With DFT-HSE06, we obtain for the (Si<sub>Hf</sub>–C<sub>O</sub>) defect complex in monoclinic hafnium dioxide (space group #14) (4-coordinate O site, mean O–Hf bond length 2.20 Å, spin-only moments 1 μB (charge -1) and 0 μB (charge -2)) (remark: one charge is never the lowest (negative U); such barriers missed their lab check, and real ones can be far lower) a classical capture barrier from the configuration-coordinate curves (electron capture at charge -1) of 0.39 eV and a Marcus capture barrier (electron capture at charge -1) of 0.37 eV. With DFT-r2SCAN, we obtain for the (H<sub>i</sub>–F<sub>N</sub>) defect complex in gallium(III) nitride (μ<sub>tot</sub>(q = +3) = 0 μB, μ<sub>tot</sub>(q = +2) = 1 μB) (remark: one charge is never the lowest (negative U); the pair isn't bound at some charges; one vibration describes it poorly; such barriers missed their lab check, and real ones can be far lower) a classical capture barrier from the configuration-coordinate curves (hole capture at charge +2) of 0.16 eV. Calculations on the (H<sub>i</sub>–V<sub>O</sub>) defect complex in HZO (space group #7) (on the O sublattice with 2 Hf and 2 Zr neighbours, average bond length 2.19 Å, total magnetization 1 μB for q = 0 and 0 μB for q = -1, in a metastable structure at q = 0) with DFT-HSE06 (remark: one charge is never the lowest (negative U); one vibration describes it poorly; such barriers missed their lab check, and real ones can be far lower) yield a classical capture barrier from the configuration-coordinate curves (electron capture at charge 0) of 0.00 eV and a Marcus capture barrier (electron capture at charge 0) of 0.01 eV. Calculations on the Au<sub>Ti</sub> defect in rutile titania (space group #136) (spin-polarized, total moment 1 μB at charge state -2 and 0 μB at charge state -3, not the lowest-energy structure but a metastable one at charge state -2) with DFT-HSE06 (remark: depends on the cell's size; a lower state was found; such barriers missed their lab check, and real ones can be far lower) yield a classical capture barrier from the configuration-coordinate curves (electron capture at charge -2) of 0.02 eV and a Marcus capture barrier (electron capture at charge -2) of 0.01 eV. With DFT-r2SCAN, we obtain for the (V<sub>O</sub>–Mg<sub>Si</sub>) defect complex in α-quartz silicon dioxide (space group #154) (spin-polarized, total moment 0 μB at charge state 0 and 1 μB at charge state -1, not the lowest-energy structure but a metastable one at charge state -1) (remark: one vibration describes it poorly; from an extrapolated curve; such barriers missed their lab check, and real ones can be far lower) a classical capture barrier from the configuration-coordinate curves (electron capture at charge 0) of 0.27 eV and a Marcus capture barrier (electron capture at charge 0) of 0.08 eV. Calculations on the O<sub>i</sub> defect in β-gallia (space group #12) (μ<sub>tot</sub>(q = +1) = 1 μB, μ<sub>tot</sub>(q = 0) = 0 μB) with HISS (remark: such barriers missed their lab check, and real ones can be far lower) yield a classical capture barrier from the configuration-coordinate curves (electron capture at charge +1) of 0.37 eV and a Marcus capture barrier (electron capture at charge +1) of 0.36 eV. Calculations on N on C's site next to a vacancy of C in 4H-SiC (space group P63mc) (on the hexagonal site of C and the quasi-cubic site of C, net spin 1 μB at charge +2 and 0 μB at charge +1) with HISS (remark: a lower electronic state was found; the pair isn't bound at some charges; the carrier changes its orbital on the way; such barriers missed their lab check, and real ones can be far lower) yield a classical capture barrier from the configuration-coordinate curves (hole capture at charge +1) of 0.27 eV and a Marcus capture barrier (hole capture at charge +1) of 0.16 eV. With DFT-r2SCAN, we obtain for the Mn<sub>Zr</sub> defect in m-zirconium oxide (μ<sub>tot</sub>(q = -1) = 4 μB, μ<sub>tot</sub>(q = -2) = 5 μB) (remark: from an extrapolated curve; such barriers missed their lab check, and real ones can be far lower) a classical capture barrier from the configuration-coordinate curves (electron capture at charge -1) of 0.04 eV. Calculations on the (H<sub>i</sub>–F<sub>O</sub>) defect complex in α-aluminium oxide (space group #167) (spin-polarized, total moment 0 μB at charge state +2 and 1 μB at charge state +1, not the lowest-energy structure but a metastable one at charge state +2) with DFT-r2SCAN (remark: one charge is never the lowest (negative U); the pair isn't bound at some charges; one vibration describes it poorly; such barriers missed their lab check, and real ones can be far lower) yield a classical capture barrier from the configuration-coordinate curves (hole capture at charge +1) of 0.09 eV.